| Compound | Case | Theory | Remark | Result |
|---|---|---|---|---|
| polar orthorhombic (Pca21) ZrO₂ with La on 12.5% of the cation sites and Ta on 12.5% of the cation sites | stress-free, one quasi-random Zr24La4Ta4O64 cell, uniform polarization reversal with the polar and spacer layers swapping roles | DFT (r2SCAN) | not checked against measurements; the polar phase is strongly distorted | transition-state energy for polarization switching, relative to the initial polar state 13.5 meV per formula unit; energy of the switched state relative to the initial state, with the dopant sites unchanged -1.2 meV per formula unit; spontaneous polarization P_s (half the switched charge along c) 33.4 μC cm⁻² |
| wurtzite AlN with Zr on 6.25% of the cation sites and compensating vacancies on 2.08% of the cation sites | stress-free, one quasi-random Al44Zr3N48 cell, lowest unconstrained path found for polarization reversal in 48 formula units | DFT (r2SCAN) | not checked against measurements | transition-state energy for polarization switching, relative to the initial polar state 77.2 meV per formula unit |
| HfO₂:Mg (Pca2₁, 3.12% cation-site substitution, 1.56% of O sites vacant for charge balance) | (111) film at -1% biaxial strain, one quasi-random Hf31MgO63 cell, uniform polarization reversal with the polar and spacer layers swapping roles | DFT (r2SCAN) | not checked against measurements; another path to the same state is lower | transition-state energy for polarization switching, relative to the initial polar state 67.3 meV per formula unit |
| Pca2_1 Hf₀.₅Zr₀.₅O₂:(Gd,Sc) with 3.12% Gd and 3.12% Sc on the cation sublattice and 1.56% charge-compensating V_O on the O sublattice | stress-free, one quasi-random Hf15Zr15GdScO63 cell, uniform polarization reversal with oxygen crossing the cation planes, through Pbcm | DFT-PBEsol | not checked against measurements | transition-state energy for polarization switching, relative to the initial polar state 148.9 meV per formula unit; energy of the switched state relative to the initial state, with the dopant sites unchanged -1.1 meV per formula unit; spontaneous polarization P_s (half the switched charge along c) 66.8 μC cm⁻² |
| B-doped wurtzite Al₀.₇₅Sc₀.₂₅N with B on 8.33% of cation sites | (0001) film at -1% biaxial strain, one quasi-random Al32Sc12B4N48 cell, lowest unconstrained path found for polarization reversal in 48 formula units | HSE06 on r²SCAN+rVV10 geometries | not checked against measurements | transition-state energy for polarization switching, relative to the initial polar state 58.2 meV per formula unit |
| polar orthorhombic (Pca21) ZrO2 with Ce on 6.25% of the cation sites, with the dopants filling adjacent cation planes in turn, normal to the polar phase's b axis | stress-free, Zr30Ce2O64 cell, lowest unconstrained path found for polarization reversal in 32 formula units | DFT-PBEsol | not checked against measurements; its saddle is one of uniform reversal | transition-state energy for polarization switching, relative to the initial polar state 29.5 meV per formula unit |
| polar Pca2₁ ZrO₂ with cation-site Y and anion-site F fractions of 12.5% and 6.25% respectively | stress-free, one quasi-random Zr28Y4O60F4 cell, lowest unconstrained path found for polarization reversal in 32 formula units | HSE06 on r²SCAN+rVV10 geometries | not checked against measurements | transition-state energy for polarization switching, relative to the initial polar state 41.5 meV per formula unit |
| Gd-doped wurtzite AlN with Gd on 8.33% of cation sites | (0001) film at +1% biaxial strain, one quasi-random Al44Gd4N48 cell, lowest unconstrained path found for polarization reversal in 48 formula units | DFT-PBEsol | not checked against measurements | transition-state energy for polarization switching, relative to the initial polar state 67.2 meV per formula unit |
| Sc-doped wurtzite GaN with Sc on 12.5% of cation sites | stress-free, one quasi-random Ga42Sc6N48 cell, lowest unconstrained path found for polarization reversal in 48 formula units | DFT (LDA) | not checked against measurements | transition-state energy for polarization switching, relative to the initial polar state 106.6 meV per formula unit |
| germanium-doped ZrO₂ in the polar Pca2_1 phase, Ge on 6.25% of cation sites | (001) film at -1% biaxial strain, one quasi-random Zr30Ge2O64 cell, uniform polarization reversal with the polar and spacer layers swapping roles | DFT (LDA) | not checked against measurements | transition-state energy for polarization switching, relative to the initial polar state 16.7 meV per formula unit; energy of the switched state relative to the initial state, with the dopant sites unchanged 0.0 meV per formula unit; spontaneous polarization P_s (half the switched charge along c) 50.4 μC cm⁻² |
| Zn and Ti co-doped wurtzite GaN (16.7% and 16.7% of cation sites, respectively) | stress-free, one quasi-random Ga32Zn8Ti8N48 cell, lowest unconstrained path found for polarization reversal in 48 formula units | DFT (LDA) | not checked against measurements | transition-state energy for polarization switching, relative to the initial polar state 104.4 meV per formula unit |
| cerium-doped ZrO₂ in the polar Pca2_1 phase, Ce on 6.25% of cation sites | stress-free, one quasi-random Zr30Ce2O64 cell, uniform polarization reversal through the tetragonal structure | DFT (r2SCAN) | not checked against measurements | transition-state energy for polarization switching, relative to the initial polar state 32.5 meV per formula unit; energy of the switched state relative to the initial state, with the dopant sites unchanged 2.7 meV per formula unit; spontaneous polarization P_s (half the switched charge along c) 48.9 μC cm⁻² |
| cerium-doped HfO₂ in the polar Pca2_1 phase, Ce on 6.25% of cation sites | (111) film at +3% biaxial strain, one quasi-random Hf30Ce2O64 cell, uniform polarization reversal through the tetragonal structure | DFT (r2SCAN) | not checked against measurements; the tetragonal structure is distorted | transition-state energy for polarization switching, relative to the initial polar state 26.8 meV per formula unit; energy of the switched state relative to the initial state, with the dopant sites unchanged -5.8 meV per formula unit; spontaneous polarization P_s (half the switched charge along c) 38.0 μC cm⁻² |
| Pca2_1 HfO₂:(La,Gd) with 6.25% La and 6.25% Gd on the cation sublattice and 3.12% charge-compensating V_O on the O sublattice | stress-free, one quasi-random Hf28La2Gd2O62 cell, uniform polarization reversal with the polar and spacer layers swapping roles | DFT (LDA) | not checked against measurements; includes an atom's hop to another site | transition-state energy for polarization switching, relative to the initial polar state 60.0 meV per formula unit; energy of the switched state relative to the initial state, with the dopant sites unchanged 44.8 meV per formula unit; spontaneous polarization P_s (half the switched charge along c) 45.1 μC cm⁻² |
| polar o-phase of ZrO₂ (Pca2₁) | stress-free, uniform polarization reversal through the tetragonal structure | HSE06 on r²SCAN+rVV10 geometries | not checked against measurements | transition-state energy for polarization switching, relative to the initial polar state 41.1 meV per formula unit |
| ZrO₂:Dy (Pca2₁, 6.25% cation-site substitution, 1.56% of O sites vacant for charge balance) | stress-free, one quasi-random Zr30Dy2O63 cell, uniform polarization reversal with the polar and spacer layers swapping roles | HSE06 on r²SCAN+rVV10 geometries | not checked against measurements | transition-state energy for polarization switching, relative to the initial polar state 32.6 meV per formula unit |
| polar orthorhombic (Pca21) ZrO2 with uncompensated vacancies on 4.69% of the O sites | stress-free, Zr32O61 cell, lowest unconstrained path found for polarization reversal in 32 formula units | r²SCAN+rVV10 | not checked against measurements; the saddle is unconfirmed; a path that begins at a vacancy wasn't tried | transition-state energy for polarization switching, relative to the initial polar state 38.5 meV per formula unit |
| polar orthorhombic (Pca21) HfO2 with Ca on 6.25% of the cation sites and compensating vacancies on 3.12% of the O sites | stress-free, one quasi-random Hf30Ca2O62 cell, uniform polarization reversal through the tetragonal structure | HSE06 on r²SCAN+rVV10 geometries | not checked against measurements; the tetragonal structure is distorted | transition-state energy for polarization switching, relative to the initial polar state 51.4 meV per formula unit |
| wurtzite AlN with Mg on 8.33% of the cation sites and Ti on 8.33% of the cation sites | (0001) film at -3% biaxial strain, one quasi-random Al40Mg4Ti4N48 cell, lowest unconstrained path found for polarization reversal in 48 formula units | r²SCAN+rVV10 | not checked against measurements | transition-state energy for polarization switching, relative to the initial polar state 90.8 meV per formula unit |
| Sc-doped polar orthorhombic (Pca2_1) Hf₀.₅Zr₀.₅O₂ with Sc on 6.25% of cation sites, compensating vacancies on 1.56% and uncompensated vacancies on 1.56% of the O sites | stress-free, one quasi-random Hf15Zr15Sc2O62 cell, lowest unconstrained path found for polarization reversal in 32 formula units | DFT (r2SCAN) | not checked against measurements; its saddle is one of uniform reversal; a path that begins at a vacancy wasn't tried | transition-state energy for polarization switching, relative to the initial polar state 37.0 meV per formula unit |
| wurtzite AlN doped with Sc (25% of all cation sites), with the dopants restricted to alternating c-planes | stress-free, Al36Sc12N48 cell, lowest unconstrained path found for polarization reversal in 48 formula units | DFT-PBEsol | not checked against measurements | transition-state energy for polarization switching, relative to the initial polar state 72.8 meV per formula unit |
| polar orthorhombic (Pca21) Hf0.5Zr0.5O2 with Y on 6.25% of the cation sites, Ti on 3.12% of the cation sites and compensating vacancies on 1.56% of the O sites | stress-free, one quasi-random Zr15Hf14Y2TiO63 cell, uniform polarization reversal with oxygen crossing the cation planes, through Pbcm | DFT (r2SCAN) | not checked against measurements | transition-state energy for polarization switching, relative to the initial polar state 149.1 meV per formula unit; energy of the switched state relative to the initial state, with the dopant sites unchanged 7.6 meV per formula unit; spontaneous polarization P_s (half the switched charge along c) 68.7 μC cm⁻² |
| polar orthorhombic (space group No. 29) ZrO₂ with Si on 3.12% of cation sites and uncompensated V_O on 1.56% of the O sublattice | stress-free, one quasi-random Zr31SiO63 cell, uniform polarization reversal with the polar and spacer layers swapping roles | DFT (LDA) | not checked against measurements | transition-state energy for polarization switching, relative to the initial polar state 41.4 meV per formula unit; energy of the switched state relative to the initial state, with the dopant sites unchanged 28.3 meV per formula unit; spontaneous polarization P_s (half the switched charge along c) 52.4 μC cm⁻² |
| wurtzite Al₀.₆₇Sc₀.₃₃N doped with Si (6.25% of cation sites), charge-compensated by cation vacancies (2.08% of cation sites) | stress-free, one quasi-random Al28Sc16Si3N48 cell, lowest unconstrained path found for polarization reversal in 48 formula units | DFT (LDA) | not checked against measurements | transition-state energy for polarization switching, relative to the initial polar state 52.8 meV per formula unit |